Calculated properties

According to transition-state theory on rev-vdW-DF2//r²SCAN+rVV10 (no better than guessing on published processes), the initial uptake of MoOCl4 with no inhibitor on bare Mo(110) versus α-cristobalite SiO2(101) with 4.9 single silanols per nm² (precursor partial pressure 10 Pa) (remark: this method missed its lab check on sticking probabilities; first steps on ideal surfaces, not a film's selectivity; the limits are for a further step that takes 1 s or no time; this approach missed its lab check on selectivity; uptake on Mo(110) may be too high; uptake on hydroxylated cristobalite may be too low) has a lower limit of log10 of the uptake rate on Mo(110) over that on hydroxylated cristobalite (250 °C) of 2.6, a lower limit of log10 of the uptake rate on Mo(110) over that on hydroxylated cristobalite (400 °C) of 2.9, a upper limit of log10 of the uptake rate on Mo(110) over that on hydroxylated cristobalite (250 °C) of 4.0 and a upper limit of log10 of the uptake rate on Mo(110) over that on hydroxylated cristobalite (400 °C) of 4.1.